DFT results

According to DFT (r2SCAN), the substitutional-interstitial Ru-C pair (Ru on the Cu site) in Cu in Fm-3m, No. 225 (supercell of 108 sites, pair distance 3.10 Å, 3 shared host neighbours, C with 6 neighbouring Cu) has a change in the relaxation volume on pairing of -0.5 Å³, a largest displacement of a host atom of 0.14 Å, a Bader charge of Ru of -0.23 e, a shortest Ru-Cu distance of 2.53 Å, a displacement of Ru off the lattice site of 0.04 Å and a Bader charge of C of -0.91 e.